| formula | space group | system | functional | remark | result |
|---|---|---|---|---|---|
| ZnO | - | H_i-V_Zn, total magnetization (μB): 1 for q = 0, 0 for q = -1 | r²SCAN | depends on the cell's size; such values missed their lab check | photoluminescence linewidth at 0 K for recombination of a conduction-band electron with the defect in charge state 0 0.30 eV |
| m-HfO2(001) on a-SiO2 | - | Hf atom (bonded to 6 O at 1.91 to 2.20 Å; 6.0 Å from the defect's centre; 1.7 Å into the monoclinic HfO2 from the interface) at interstitial H (charge -1; 4.2 Å into the monoclinic HfO2 from the interface) in a stack | PBEsol ΔSCF on HSE06 geometries | atoms' shifts narrowly missed their lab check; one small model of the interface; the frozen core made Hf's shifts 21% too large in test molecules | E_B(Hf 4f, with defect) − E_B(Hf 4f, same atom without defect) -0.13 eV; initial-state part of the defect-induced Hf 4f BE shift (same atom, with vs. without the defect) -0.12 eV; final-state relaxation contribution to the Hf 4f BE shift vs. the same atom with no defect -0.01 eV |
| amorphous SiO2 with 1.4 free OH per nm² | - | reaction Si(tfac)3* + Htfac(g) → Si(tfac)4* + H* (on O) (tfac = trifluoroacetylacetonate) at a top Si atom (originally bonded to 4 O), A = 1.45 nm² per surface cell | r2SCAN+rVV10 | not checked against measurements; a state may be metastable; another Si also takes a fifth neighbour, which the equation doesn't show; crowded by its periodic images; one patch of a glass that a learned potential made; the site is in a strained three-membered ring; the surface is metastable, as it has a lower form | energy change on ligand uptake -0.59 eV |
| Si42C10O64 model of amorphous silicon oxycarbide containing 9 at.% carbon and no hydrogen | - | reaction Si-C + HCl → Si-Cl + H-C of one molecule with one Si-C bond, at one 1.88 Å bond picked for a low transition state, with the attacked Si bonded to 2 O and 2 C, and the leaving C to 4 Si at angles of 87°, 109° and 139° to the bond, in the product | r2SCAN+rVV10 | the glass is a bond-switching model | net Bader charge of the silicon atom under attack 2.98 e; AIM charge on the departing carbon atom -2.16 e; AIM charge on the chlorine atom from the reactant molecule -0.72 e; Bader effective charge of the H atom that undergoes transfer 0.03 e |
| 3C-SiC | F-43m | Er on Si's site, neutral, 1 unpaired electron, 1e20 defects/cm³ | r2SCAN + T-matrix and Boltzmann transport | this method missed its lab check; leaves out scattering by the defect's spin or reorientation; may not be converged in the phonon mesh | lattice thermal conductivity suppression (1 − κ_L/κ_L,0) at 300 K 69 %; thermal resistivity increment ΔW (300 K) 4.4 m K/kW |
| m-HfO2 | - | Sc_Hf-F_O, charge -1, spin 1/2, on the O site with 3 Hf at a mean 2.08 Å, about C1 symmetry, nucleus: Sc with 6 O at 2.05 to 2.31 Å and 1 F at 2.19 Å, part of the defect, 4.21 Å from the atom with the most spin | r2SCAN on HSE06 geometries | transition-metal guests' couplings missed their lab check | scandium-45 isotropic hyperfine constant -0.26 MHz; axial ⁴⁵Sc HFC parameter b (A_∥ = A_iso + 2b) -0.13 MHz |
| As on Si's site near the interface of Si4O5N2 on Si(001) | - | 1.6 Å into the amorphous Si4O5N2 from interface 2, at a site bonded to 1 N + 3 O | r²SCAN | one site in one model; includes a wider rearrangement of the stack; not converged with the cell's size; the same calculation in HSE06 missed its lab check | effective Hubbard correlation energy U of the defect at charge 0 0.46 eV |
| bare a-Al2O3 | - | Cl atom (bonded to Al of the surface) of reacted SiMe3Cl (split into C3H9Si (on O) and Cl (on Al)), adsorption density 0.90 nm⁻² | r2SCAN+rVV10 | one small patch, and a learned potential made the glass; other products may be lower | adsorbate–substrate bond distance d(Cl–Al) 2.14 Å; height z (z = 0 at the top heavy atom of the adsorbate-free surface) 1.7 Å |
| wurtzite GaN | P63mc | Cd on Ga's site next to F on N's site, in its lowest form at each charge | DD-r2SCAN | not checked against measurements | trace of the relaxation volume tensor for q = +1, E_F at the VBM 11.9 Å^3; charge-state +1 relaxation volume, Fermi level pinned to the conduction band edge 17.9 Å^3; slope of defect formation energy vs. (001) biaxial tensile strain, charge state +1, Fermi level at VBM -265 meV/%; dE_f/dε for uniaxial stress ∥ [100] (ε > 0 in tension, q = +1, E_F = E_VBM, min. over orientations) -100 meV/%; max ∂E_form/∂ε for [100] uniaxial stress, tension positive, maximum taken over orientations, charge state q = +1, ε_F = VBM -84 meV/% |
| amorphous InGaZnO_x (In/Ga/Zn molar ratio 2/1/2) | - | Zn atom (bonded to 5 O; 3.93 Å from the defect) at interstitial H (charge -1; as H on metal; nearest metals Zn at 1.6 Å, In at 2.1 Å, In at 2.6 Å, In at 3.0 Å and In at 3.4 Å) | LAK on r2SCAN geometries | such values missed their lab check; a learned potential made the glass; usually not the lowest form at this charge | C_Q(⁶⁷Zn) -25.4 MHz |
| bare (10-10) surface of AlN | - | ordered monolayer of the amine C6H7N (R-NH2 → RNH2*, R = phenyl) | rev-vdW-DF2 | this kind of calculation missed its lab check; at one density or more, protons moved, so the layer isn't quite the equation's product | energetically most favorable coverage on a per-molecule basis (out of 2.59, 3.24 and 4.32) 3.24 molecules/nm² |
| Co | Fm-3m | adsorbed Cl* on the (111) facet, (1×1) (332) vicinal, B step (close-packed, triangular microfacet), w = 11.3 Å, step-site Cl with 1 + 1 Co neighbours (edge + terrace), Cl spacing along the step 7.3 Å | GGA-PBEsol | - | vertical position with respect to the bulk-terminated step edge (positive upward) 0.36 Å; lateral position relative to the bulk-terminated step edge (lower-terrace side positive) 2.20 Å; minimum Cl-Co distance 2.22 Å |
| O vacancy near the interface of amorphous HfO2 on one-layer MoS2 | - | within a-HfO2, 3.0 Å beyond interface 2, first shell of 4 Hf | HSE06+D3(BJ) | one site in one model; one charge is only metastable; this method missed its lab check | optical (0 → +1) transition level above the monolayer MoS2 VBM 1.83 eV; E_rel (q: 0 → +1, after the vertical transition) 0.98 eV; ΔQ (+1/0) 3.7 amu^½ Å |
| organosilicate glass (SiCOH) with one methyl group to three Si (modelled as Si30C10O55H30) | - | reaction Si-O + CH3OH → Si-OCH3 + H-O of one molecule with one Si-O bond, at the bond with the lowest transition state found | r2SCAN+rVV10 | barely checked against measurements; the glass is a bond-switching model; probably about 0.2 eV too low, to judge by coupled cluster on molecules | activation energy E_a from the lowest-energy pre-reaction state at the bond 0.85 eV |
| CO dissociation (CO* → C* + O*) on Mo(110) with atomic chlorine preadsorbed at 8.9 nm⁻² | - | lateral cell area: 1.12 nm² | harmonic transition-state theory on rev-vdW-DF2 | this method missed its lab check on clean surfaces' barriers; the barrier may be too high, as the path starts above the reactants' lowest state | log₁₀ of the forward rate constant k_f (s⁻¹) at 200 °C -1.8; log₁₀ of the forward rate constant k_f (s⁻¹) at 300 °C 0.6; log₁₀ of the forward rate constant k_f (s⁻¹) at 400 °C 2.4 |
| gas-phase formation of WH2Br3 and BH2Br from WHBr4 and BH3 via ligand exchange | - | - | ωB97M-V//ωB97X-D3(BJ) (ωB97X-V for some structures) | not checked against measurements; a far lower saddle may exist; strong spin-orbit coupling is left out | enthalpy of TS 2 of 2 at 298 K relative to the separated reactants, doublet surface -36.0 kJ mol⁻¹ |
| HfZrO4 | Pc | La on Zr's site next to a vacancy of O, an ordered alloy, in its lowest form at each charge | HSE | the supercell may bias an open shell's anisotropy; not checked against measurements | lowest principal elastic dipole moment at charge 0 (positive sign: defect expands the lattice) 9.0 eV; middle principal value of the elastic dipole tensor P_ij at q = 0 (positive = expands the crystal) 11.8 eV; maximum eigenvalue of the elastic dipole tensor P_ij for q = 0 (positive = expansive) 13.3 eV |
| additional cobalt atom in the amorphous GeO2 matrix | - | charge state +2, E_F at midgap, averaged over the lowest-energy site of each cell | PBEsol on r2SCAN geometries | not checked against measurements; a learned potential made the glass | solution energy with respect to elemental bulk Co 1.28 eV; solution energy relative to a free Co atom -4.54 eV |
| Co(N,N,N',N'-tetramethylethylenediamine)Cl2* + SiCl3* → Co(N,N,N',N'-tetramethylethylenediamine)Cl* + SiCl4* on Si-terminated CoSi2(111) | - | tmeda: tetramethylethylenediamine | rev-vdW-DF2 | this method puts whole depositions too far uphill | surface reaction energy ΔE, each adsorbate in its own cell 0.29 eV |
| polar orthorhombic (Pca21) ZrO2 with Er on 6.25% of the cation sites and compensating vacancies on 1.56% of the O sites | - | film orientation (111), biaxial strain 0%, one Zr30Er2O63 SQS, switching path: uniform, via Pbcm, oxygen through the cation planes | r2SCAN+rVV10 | 4f levels left out | cell volume per cation at the saddle point 33.65 Å^3; calculated E_gap (at the transition state) 3.6 eV |
| amorphous InGaZnO_x (In/Ga/Zn molar ratio 1/3/6) | - | H atom (of a hydroxyl; nearest O at 0.975 and 2.40 Å; its O has Ga at 1.93 Å (which has 4 O), Ga at 1.98 Å (4 O)) at interstitial H (charge +1; as a hydroxyl; nearest metals Ga at 2.4 Å, Ga at 2.5 Å, Zn at 2.8 Å, In at 3.4 Å and Zn at 3.5 Å) | LAK on r2SCAN geometries | such values missed their lab check, which had only other elements; a learned potential made the glass | ²H quadrupolar coupling constant (C_Q) 0.270 MHz; asymmetry parameter of the nuclear quadrupole interaction 0.09 |
| TiSi2 | Fddd | freestanding 1.24 nm (111) film, a the shortest and c the longest lattice parameter, 20-atomic-layer film, Si-terminated top and bottom by a cut 0.28 Å above the next Si layer, N coverage of 4.4 atoms/nm² as an ordered layer on the top face, temperature 300 K, transport direction [10-1] | RPBE on rescaled r2SCAN geometries | not checked against measurements | ballistic conductance per unit width G/W 5.58 G₀/nm; ballistic conductance per unit cross-sectional area 0.345 ×10¹⁵ S/m²; bulk-normalized ballistic conductance per area 0.600; conductivity normalised by its bulk value at the same constant τ 0.288 |
| Si(100)-(2×1) with two F atoms per dimer, one at each end | - | C atom (in C2H6N; bonded to 3 H and N; one of 2 alike) of reacted Ti(NMe2)4 (split into C6H18FN3Ti (with F from the slab, with no bond to the surface) and C2H6N (on Si)), adsorption density 0.85 nm⁻² | PBEsol ΔSCF on r2SCAN+rVV10 geometries | not checked against measurements; other products may be lower | core-level C 1s binding-energy shift relative to C bonded to 3 H and N in gaseous Ti(NMe2)4, a mean over 8 such atoms 0.31 eV |
| SiGe (F-43m) with 6.25% of the Ge atoms replaced by Cd (1.5×10²¹ cm⁻³) | - | ordered alloy, neutral dopants in a periodic supercell, undoped r2SCAN lattice parameters, without SOC | TASK on r2SCAN geometries | not checked against measurements | Fermi level position below the VBM in a rigid-band model of the undoped host with the same number of holes 0.744 eV; density of states at E_F with the host bands unperturbed and E_F shifted to give the same hole concentration 7e+21 per eV per cm³ |
| isolated Pt adatom on 1 ML pseudomorphic Cu/Pt(111) | - | - | transition-state theory on RPBE | not checked against measurements; the added element's arrangement is assumed; the prefactor is assumed, and may be tenfold off | atomic exchange rate per path, adatom with surface atom, at 25 °C 10000 s⁻¹; atomic exchange rate per path, adatom with surface atom, at 100 °C 760000 s⁻¹; atomic exchange rate per path, adatom with surface atom, at 250 °C 1.1e+08 s⁻¹; atomic exchange rate per path, adatom with surface atom, at 400 °C 1.8e+09 s⁻¹ |
| single Si vacancy in the near-interface region of Al2O3 on (001)-oriented Si | - | interface 1, Al2O3 against the upper (001) face of Si, 8.6 Å into the Si, site bonded to 4 Si, Fermi level set to the Si valence-band maximum, relative to Si | HISS | one site in one model; a nearby site is lower; a lower state of another sort isn't counted; not checked against measurements | defect formation energy E_f for q = +2 4.33 eV; defect formation energy E_f for q = +1 4.15 eV; defect formation energy E_f for q = 0 4.66 eV |
| bare Rh(111) surface | - | surface Rh atom (bonded to 9 Rh, and to Ta of the adsorbate; 0.1 Å above the adsorbate-free surface's top heavy atom) beside the adsorbed product of the step TaCl5 → TaCl4* + Cl*, adsorption density 1.01 nm⁻² | r2SCAN+rVV10 | the product may have lower forms | shortest Rh–Rh bond 2.64 Å; Rh-Rh bond length (max) 2.78 Å; bond length between surface Rh and adsorbate Ta 2.33 Å |
| oxygen diffusion from below toward the Ti(0001) surface | - | 1.9 oxygen atoms per square nanometer, reaching the best surface site from the best buried site no deeper than 2.15 Å | RPBE + harmonic transition-state theory on rescaled rev-vdW-DF2 geometries and vibrations | the same calculation in rev-vdW-DF2 missed its lab check; magnetic, but relaxed without spin | log10 of the rate coefficient in 1/s at 200 °C 5.2; log10 of the rate coefficient in 1/s at 300 °C 6.6; log10 of the rate coefficient in 1/s at 400 °C 7.6 |
| Ru(0001)-(2×2) with 0.25 ML of O in hcp sites | - | surface Ru atom (bonded to H and 9 Ru; 1.2 Å below the adsorbate-free surface's top heavy atom; one of 2 alike) beside intact adsorbed Hf(MeCp)2Me(OMe), adsorption density 0.57 nm⁻² | r2SCAN ΔSCF on r2SCAN+rVV10 geometries | its lab check passed, but had no case like this; at best metastable, as a reacted form is lower | Ru 3d5/2 BE (vs. E_F, one-point calibration to experiment) 279.52 eV; ΔE_B(Ru 3d5/2) relative to the substrate line -0.47 eV; Ru 3d5/2 CLS in the initial-state approximation, relative to the substrate peak -0.42 eV; final-state contribution to the Ru 3d5/2 core-level shift relative to the substrate peak -0.05 eV |
| La-substituted Pbca HfO2 (antipolar orthorhombic), La/(all cations) = 12.5%, compensating O vacancy site fraction = 3.12% | - | coherent with the (001) plane of the polar phase at +2% biaxial strain, in its own most stable orientation, one SQS supercell (Hf28La4O62) | GGA-PBEsol | not checked against measurements; the polar phase is strongly distorted | total energy relative to the ferroelectric orthorhombic (Pca2_1) film -10.6 meV per formula unit |
| Ru(chd)(CO)3 adsorbed on Ru/Si-terminated CsCl-type RuSi(110) precovered with 12.9 Si per nm² | - | 1.7 nm² cell, chd: 1,3-cyclohexadiene | rev-vdW-DF2 | this method missed its lab check on clean surfaces; the clean surface was searched harder than the layer; it binds differently on the clean surface | adsorption energy penalty vs. the clean surface (positive = weaker binding) 1.12 eV |
| F⁻ attack on the Si-N bond of SiF2-NH in the SiF2NH(SiH2NH) ring, a silicon nitride cluster model, in water | - | 3 additional explicit water molecules, 1 M etchant, associative mechanism | LC-ωPBE-D3(BJ)/SMD//B3LYP-D4 | this method missed its lab check | free energy of the pre-reaction complex with respect to the isolated reactants at 25 °C 31.6 kJ mol⁻¹; Gibbs energy of activation Δ‡G for TS1 measured from the isolated reactants (formation of the Si-F bond, 25 °C) 36.9 kJ mol⁻¹; free energy of intermediate 1 (adduct) at 25 °C with respect to the separated reactants -7.5 kJ mol⁻¹; Gibbs free energy change from the isolated reactants to the second transition state (hydrogen transfer) at 25 °C 7.3 kJ mol⁻¹; ΔG of the second intermediate vs. separated reactants (adduct, 25 °C) 0.3 kJ mol⁻¹; G(INT3, adduct) − G(separated reactants) at 25 °C -0.1 kJ mol⁻¹ |